Relaxed structures from a DFT study of N on O's site near the interface of amorphous Al2O3 on amorphous InGa3Zn2O8

They can include metastable forms and reference structures, such as a clean host or a free molecule. Learned potentials proposed many of the starting structures, and made any amorphous part.

A periodic cell (Al104Ga60In20NO315Zn40, charge +2, net moment 1 μB), relaxed in HSE06:
540
Lattice="11 11 0 -11 11 0 0 0 25.3497" pbc="T T T"
Ga -2.642 3.963 0.191
O 7.869 9.348 0.225
O -3.164 9.382 0.202
O 0.268 9.925 0.266
Ga -2.663 14.945 0.265
O 0.275 20.885 0.287
In 2.515 3.914 0.424
In 2.533 14.887 0.378
O -5.439 7.183 0.561
O 5.626 7.185 0.731
Zn -3.555 11.307 0.653
Zn 7.52 11.283 0.711
Zn -7.439 11.71 0.691
Zn 3.585 11.676 0.683
Ga -1.437 9.123 0.906
Ga 5.542 16.236 0.921
Ga 3.481 18.328 0.946
Ga -1.418 20.074 0.928
Ga 3.427 7.352 0.989
Ga -5.475 16.248 0.979
O -2.069 5.518 1.107
O 3.67 5.485 1.117
O -2.052 16.509 1.114
O 3.688 16.454 1.093
In -0.038 6.209 1.207
O 1.498 7.73 1.169
O -5.234 14.207 1.213
O 5.809 14.184 1.173
In -0.006 17.202 1.249
O 1.548 18.717 1.153
O -2.035 2.88 1.563
Zn -0.089 2.88 1.635
O -1.986 13.874 1.597
O 0.325 0.996 1.723
O 3.274 10.115 1.749
O 0.344 12.015 1.734
O -8.057 13.319 1.701
O 2.974 13.31 1.667
Zn -0.04 13.902 1.658
O -7.719 10.158 1.785
Zn -9.543 9.656 1.885
Zn 1.423 9.713 1.882
O -2.037 10.57 2.122
O 8.978 10.519 2.165
O 6.291 11.341 2.225
O -4.743 11.389 2.213
O 0.715 4.488 2.319
O -1.139 7.83 2.297
O -1.12 18.794 2.33
O 0.739 15.505 2.35
Ga -4.969 13.136 2.646
Ga 6.059 13.098 2.595
O -4.999 5.547 2.741
Zn -2.707 6.472 2.71
O -7.028 7.818 2.718
O 3.927 7.818 2.764
O -5.027 16.521 2.819
Zn -2.712 17.396 2.763
O -3.779 8.048 3.028
O 7.256 7.987 3.148
Ga -0.739 11.426 3.121
Ga 10.305 11.371 3.122
Zn -2.347 3.732 3.211
Zn -2.253 14.657 3.304
Ga -5.375 7.302 3.359
Ga 5.606 7.303 3.358
Ga -7.126 9.928 3.484
Ga 3.852 9.877 3.458
In -3.713 10.043 3.459
In 7.302 9.995 3.516
Ga -8.194 13.03 3.485
Ga 2.834 13.038 3.454
O 0.357 9.879 3.576
O 0.392 20.838 3.595
O 4.667 13.565 3.828
O 0.912 6.753 3.879
Ga -0.308 8.12 3.93
O -3.714 13.499 3.931
O 7.305 13.47 3.907
O -6.37 13.574 3.898
Zn 4.779 15.599 3.859
O 0.95 17.756 3.866
Zn -6.219 15.619 3.99
Ga -0.302 19.085 3.975
Ga 1.212 4.838 4.051
O 2.899 11.376 4.139
Ga 1.266 15.851 4.083
O -2.301 5.29 4.237
O -8.114 11.384 4.213
Zn 2.814 18.144 4.224
O -0.973 1.803 4.279
Zn 2.772 7.138 4.287
O -1.01 12.895 4.271
O -2.309 16.245 4.312
O 5.417 9.695 4.397
O -5.561 9.77 4.424
O 1.723 2.957 4.604
O 3.047 5.211 4.637
O 1.763 13.978 4.573
O 3.117 16.235 4.611
O -2.385 10.728 4.935
O -7.993 8.896 4.984
O 2.927 8.921 5.01
O 8.633 10.662 5.012
Zn -9.405 10.247 5.109
Zn 1.593 10.376 5.088
O -5.788 7.207 5.182
O 5.102 7.171 5.183
Ga 8.324 12.523 5.166
Ga -2.722 12.563 5.207
Ga 5.495 13.48 5.526
O -1.008 8.072 5.595
Ga -5.613 13.456 5.62
O 5.928 15.281 5.568
O -5.127 15.24 5.731
O -0.859 19.123 5.69
Zn -0.245 2.86 5.837
O 0.452 4.712 5.783
O 0.552 15.76 5.837
Zn -0.29 13.964 5.877
Ga -6.364 8.842 5.971
Ga 4.557 8.807 5.971
In -3.165 4.988 6.117
O -4.406 12.173 6.077
O 6.646 12.158 6.051
In -3.151 15.985 6.228
Zn 4.836 16.83 6.439
O -2.244 2.872 6.457
In 2.387 3.986 6.499
Zn 4.828 5.877 6.549
Zn -0.273 6.389 6.517
O -2.244 13.874 6.511
In 2.454 14.874 6.499
In -1.88 9.625 6.683
O 0.577 10.349 6.673
O 4.081 13.458 6.715
Zn -0.137 17.445 6.69
In 9.189 9.618 6.805
O -7.07 13.358 6.818
O -9.939 10.423 6.895
O 4.53 10.414 6.966
O -6.505 10.471 7.028
O -3.917 9.214 7.203
O 7.188 9.255 7.335
Ga 6.28 10.831 7.301
O -1.845 5.792 7.398
O 1.303 7.121 7.399
Ga -4.7 10.857 7.35
Zn -8.788 11.879 7.375
O 0.998 13.502 7.444
O 1.04 2.486 7.457
O -1.734 16.743 7.457
O 1.415 18.196 7.614
O 3.504 5.159 7.724
O -4.649 5.908 7.697
Ga 0.859 8.807 7.737
O 3.601 16.093 7.702
O -4.614 17.029 7.707
O 4.265 8.036 7.804
O -6.7 8.053 7.761
Zn 1.53 11.62 7.765
Ga 1.067 19.916 8.004
O -2.088 11.283 8.07
O 9.17 11.356 8.152
Ga 4.483 12.94 8.42
In 8.113 13.206 8.416
O -0.873 8.893 8.46
Ga -6.438 13.01 8.547
In -2.836 13.244 8.529
O -0.733 19.898 8.501
O 6.183 12.18 8.633
Zn 2.816 6.754 8.662
In -4.769 7.8 8.73
Ga -7.031 9.751 8.715
Ga 3.887 9.784 8.671
O -4.788 12.202 8.69
Zn 2.959 17.668 8.734
In 6.257 7.88 8.838
O 2.059 9.55 8.866
O 3.203 11.75 8.871
O -7.723 11.821 9.042
Zn -2.163 5.151 9.148
Ga 5.574 15.801 9.053
Ga -5.27 15.922 9.117
Ga 0.444 2.683 9.21
Ga 0.473 13.776 9.228
O -3.682 15.028 9.176
O -3.766 3.944 9.283
O -8.745 9.443 9.308
Zn -2.029 16.199 9.266
O -1.273 3.243 9.434
O 5.492 9.726 9.642
O -1.229 14.267 9.556
O -6.379 14.453 9.643
O -5.439 9.672 9.66
O 0.329 11.891 9.669
O 4.547 14.293 9.652
Ga -1.321 10.952 9.766
O 1.6 3.957 9.924
O -6.117 6.283 9.947
O -3.182 7.346 9.937
Ga -1.457 7.925 9.896
Ga 9.735 11.054 9.921
O 1.684 14.99 9.89
O 5.027 6.366 10.032
O -3.085 18.338 9.967
Ga -1.379 18.992 9.972
O 0.375 1.046 10.193
O -0.92 6.23 10.312
Zn 1.981 11.07 10.358
O -0.763 17.32 10.396
Zn -8.815 11.1 10.53
Zn -4.548 11.22 10.534
Zn 6.309 11.273 10.541
O -2.662 12.063 10.534
O 8.228 12.065 10.547
O 2.067 6.952 10.562
Ga 3.196 3.546 10.797
O 2.338 17.933 10.836
Ga 3.142 14.328 10.852
O -1.178 9.479 10.974
O -1.118 20.546 11.006
In 0.735 5.436 11.156
O 3.018 9.797 11.307
In 0.847 16.433 11.292
In -2.144 2.824 11.473
O 2.482 12.738 11.523
Zn -3.254 6.403 11.688
In -1.755 13.657 11.693
Ga 4.297 17.403 11.728
Ga 4.616 6.429 11.839
N -8.37 13.018 11.845
Zn -2.978 17.42 11.814
Ga 2.238 8.274 11.861
O 3.653 4.812 12.033
O -8.124 10.048 11.954
O -0.224 3.358 12.084
O -5.429 11.791 12.101
O 5.364 12.024 12.07
O 0.042 14.616 12.122
O 3.594 15.639 12.067
Ga 2.245 19.358 12.102
O -2.852 4.601 12.196
O -2.725 15.511 12.159
Ga 0.707 1.708 12.398
O -5.004 6.94 12.374
O 6.234 6.975 12.463
Zn 3.731 11.121 12.534
Ga -1.134 9.095 12.82
O -0.661 12.073 12.804
Ga 1.121 12.519 12.82
O 3.564 7.517 12.947
O 0.624 8.251 12.925
O 10.41 11.515 12.937
O -7.613 12.917 12.899
Ga -1.024 20.393 12.93
O -2.559 7.904 12.95
O -2.378 19.018 12.98
O -7.458 7.465 13.095
Zn -6.594 10.419 13.086
O 0.653 19.406 13.118
O 0.6 5.531 13.22
Ga -4.76 12.847 13.387
Ga 6.262 12.8 13.443
O 0.758 16.688 13.389
O 2.014 11.023 13.508
O 8.118 13.105 13.512
Ga -4.31 8.157 13.576
Ga 6.867 8.298 13.608
O -2.908 13.112 13.632
O -4.952 14.648 13.634
O 6.037 14.617 13.739
Zn -6.871 14.963 13.687
O 6.574 10.075 13.838
Al -3.136 15.095 13.824
Zn 4.186 15.171 13.803
Al 0.08 3.987 13.901
Al -3.189 4.109 13.861
O -4.732 9.931 13.881
Al 0.202 15.096 13.908
O 1.083 2.533 14.001
O 1.389 13.777 14.061
Al 0.711 6.98 14.194
O -1.293 10.017 14.406
Al 0.745 18.115 14.371
Ga -1.551 11.948 14.56
O -1.437 15.059 14.631
O -1.527 4.027 14.66
O 9.673 9.957 14.689
Ga 9.505 11.849 14.669
O -3.514 5.629 14.821
Al 3.777 7.475 14.794
O -7.532 9.421 14.763
O -3.485 16.578 14.818
Al -7.206 7.603 14.948
O 4.226 5.662 14.962
O 5.809 7.593 15.106
O 3.411 9.274 15.096
Al 2.062 10.456 15.149
O -5.496 12.343 15.098
O 5.523 12.351 15.136
O 4.213 16.735 15.085
O 2.112 6.764 15.17
O -5.196 7.599 15.178
O -0.649 7.25 15.252
O 3.269 3.382 15.447
Al -4.622 10.815 15.414
Al 6.466 10.837 15.385
O 2.136 17.89 15.391
O -0.627 18.205 15.438
O 3.343 14.437 15.52
Al -5.12 16.755 15.609
Al 1.454 2.471 15.736
O 0.853 4.269 15.712
Al -5.118 5.786 15.683
Al -2.184 6.458 15.724
Al -8.697 10.26 15.693
Al 2.567 5.097 15.782
Al 1.547 13.52 15.823
Al -2.195 17.418 15.765
Al -0.991 8.973 15.882
O -2.985 11.32 15.898
O 8.032 11.445 15.932
O -0.459 12.892 15.869
O 0.89 15.301 15.87
Al 2.57 16.151 15.858
O -0.486 1.885 15.991
O 0.71 9.641 16.021
O 2.336 11.944 16.046
O -8.691 11.952 15.978
O -2.653 8.189 16.117
Al -6.219 13.673 16.135
Al -1.018 19.887 16.065
O 0.761 20.52 16.144
Al 4.83 13.692 16.18
O -2.705 19.117 16.17
Al -1.216 3.536 16.424
Al -1.196 14.512 16.393
O -5.175 15.08 16.461
O 5.853 15.126 16.518
O -5.269 9.749 16.638
O 5.773 9.757 16.564
Al 4.103 9.308 16.741
Al 6.61 8.148 16.764
Al -4.305 8.201 16.754
O -2.87 2.881 17.043
O -1.97 5.184 16.964
O 4.084 7.592 16.987
O -2.875 13.827 16.969
O -1.989 16.127 16.984
O -6.975 7.694 17.083
O -4.272 6.37 17.232
O -4.312 17.302 17.209
Al -3.644 4.435 17.408
Al -3.672 15.378 17.377
O 2.61 5.269 17.538
O -8.092 10.164 17.454
Al -2.975 12.156 17.477
Al 8.022 12.209 17.515
O 2.952 10.174 17.627
O -6.617 12.911 17.643
O 2.64 16.256 17.617
O 1.613 2.572 17.718
Al -6.618 9.289 17.655
O 4.398 12.927 17.67
Al 1.202 9.604 17.759
O 1.634 13.554 17.761
Al 2.773 12.002 17.904
Al -8.267 12.077 17.891
Al 1.111 20.559 17.893
Al 2.92 6.927 18.121
O -0.7 9.112 18.128
O -0.578 3.489 18.192
O 1.486 7.939 18.213
O -0.585 14.451 18.188
Al 2.861 17.905 18.151
O -0.754 20.086 18.164
Al 1.271 4.331 18.344
Al 1.248 15.309 18.326
O -4.38 11.568 18.383
O 6.613 11.578 18.358
O -1.526 11.809 18.433
O 1.461 18.934 18.383
Al -0.003 1.8 18.477
O -4.1 8.512 18.514
O 6.905 8.476 18.496
O 9.441 11.803 18.496
Al 0.027 12.786 18.509
O 0.213 5.737 18.593
O -10.003 11.211 18.551
O 0.998 11.199 18.572
O 0.191 16.714 18.599
Al -1.47 16.019 18.946
Al -1.44 5.076 18.958
Al -3.655 6.808 18.975
Al -0.154 7.448 18.957
Al -3.702 17.77 18.951
Al -0.218 18.384 19.032
O -3.408 4.791 19.121
O -1.914 6.873 19.098
O -3.435 15.713 19.108
O -1.955 17.816 19.113
Al -5.773 12.51 19.204
Al 5.217 12.524 19.218
Al -1.394 10.279 19.336
O -6.324 9.346 19.42
Al 6.445 10.011 19.395
Al 9.508 10.252 19.371
O 4.79 9.322 19.644
Al -4.493 9.985 19.569
O -7.553 11.886 19.609
O 3.535 6.755 19.746
O 3.475 11.915 19.667
O 3.57 17.761 19.757
O 1.973 4.23 20.052
O -4.94 6.422 20.142
O 6.02 6.378 20.112
O 6.071 13.871 20.131
O 1.96 15.244 20.064
O 0.56 1.903 20.201
O 8.028 10.059 20.24
O -2.869 10.215 20.245
O 0.576 12.895 20.227
O -4.962 13.816 20.192
Al -9.941 11.173 20.467
Al 1.115 11.152 20.465
Al -4.795 15.629 20.543
Al 6.239 15.66 20.537
Al -6.037 7.778 20.578
Al 4.977 7.792 20.619
O -8.838 9.748 20.551
O 2.207 9.735 20.605
O -5.33 11.366 20.613
O 5.774 11.427 20.635
O -1.132 4.701 20.674
O 0.275 7.505 20.675
Al -7.146 10.479 20.703
Al 3.883 10.456 20.68
O -1.122 15.69 20.681
O 0.216 18.46 20.746
Al 3.02 5.48 20.82
O -0.425 10.327 20.769
Al 3.04 16.461 20.813
O -0.474 21.318 20.764
Al 1.366 3.035 21.228
O -4.67 8.822 21.216
Al 1.415 14.009 21.233
O 4.437 4.569 21.395
O 4.459 15.548 21.364
Al 0.116 5.841 21.529
Al 1.806 8.15 21.532
Al 6.666 12.77 21.478
Al 1.787 19.157 21.518
O 6.323 8.55 21.588
Al -4.343 12.691 21.562
Al 0.153 16.775 21.568
O -7.292 8.312 21.8
O 1.871 6.232 21.917
O 3.669 8.154 21.873
Al 7.681 9.522 21.897
Al -3.296 9.679 21.887
O 1.929 17.279 21.909
O -3.718 4.839 22.027
O 8.344 13.305 21.972
O -2.671 13.376 21.959
O -3.751 15.874 22.046
Al -2.037 4.171 22.132
Al -2.083 15.216 22.099
O 2.789 13.423 22.238
O -8.265 13.452 22.246
O -9.934 11.412 22.258
O 1.104 11.43 22.264
O 0.463 3.966 22.381
O 0.565 15 22.39
O 4.001 10.901 22.494
O -7.057 10.958 22.5
Al -0.282 10.227 22.584
Al 4.235 14.346 22.641
Al -0.301 21.164 22.585
O -1.838 9.123 22.724
Al -6.805 14.365 22.667
O -1.812 20.007 22.699
O -1.127 6.069 22.76
O 7.19 11.062 22.843
O -3.929 11.152 22.75
O 5.715 13.407 22.84
O -1.124 16.928 22.842
O -5.328 13.419 22.868
O 0.887 8.851 23.031
Al 2.578 11.807 23.041
O 0.912 19.839 23.026
Al -8.483 11.845 23.051
O -5.876 6.475 23.185
Al -4.341 5.784 23.395
Al -6.719 7.947 23.42
Al -4.373 16.767 23.448
O 5.057 6.379 23.459
Al -1.662 7.516 23.518
Al 4.284 7.907 23.478
Al 5.461 10.79 23.526
Al -5.575 10.867 23.507
Al 8.512 12.316 23.46
Al -2.25 12.745 23.573
Al -1.668 18.431 23.551
O -1.688 3.786 23.928
O -3.354 7.159 23.948
O 10.015 11.439 23.869
O -0.933 11.578 23.888
O -1.664 14.593 23.919
O -5.502 9.161 24.003
O -3.347 18.101 24.023
Al 0.079 3.962 24.059
O 5.47 9.128 24.134
Al 0.104 15.001 24.053
O -6.92 14.46 24.429
O 4.126 14.479 24.396
O -8.025 8.029 24.59
O 2.958 8.05 24.636
O -8.866 11.546 24.703
O 2.161 11.561 24.695
O -4.314 4.628 24.799
Al 1.122 8.422 24.774
Al -5.254 13.597 24.782
Al 5.768 13.56 24.758
O -4.303 15.588 24.836
Al 1.135 19.392 24.769
O -5.821 11.85 24.948
O 5.173 11.839 24.913
O -3.437 12.946 24.881
O 7.576 12.88 24.856
O 0.957 5.145 25.003
O -0.673 7.741 24.974
Al -4.353 8.218 24.992
O 0.968 16.18 25.006
O -0.645 18.698 24.977
O 0.541 2.582 25.051
Al 6.655 8.179 25.06
O 0.612 13.635 25.064
Al 0.423 0.742 25.224
Al 0.46 11.78 25.226
